GaAl3O6 [Cm] (+1.2% shear strain between [100] and [010]) was studied in GGA-PBEsol, where its direction-averaged hole mass mh (harmonic mean) equals 3.972 mₑ, its strain energy Es equals 0.494 meV per atom and its τ equals 1.367 GPa.
Within GGA-PBEsol, Mg5ZnTe6 [P31m, #157] is found to have a direction-averaged hole mass mh (harmonic mean) of 0.397 mₑ.
In the lab, unstrained SiC (4H, P63mc) shows a hole mass of 1 m_e (300 K). Within PBE+D3(BJ), 14H-SiC [P3m1] (-0.8% biaxial strain in the (0001) plane) is found to have a direction-averaged hole mass mh (harmonic mean) of 0.745 mₑ.
GaAlBN3 [P3m1, #156] (under an applied pressure of 10 GPa) was studied in GGA-PBE, where its direction-averaged hole mass mh (harmonic mean) equals 0.596 mₑ.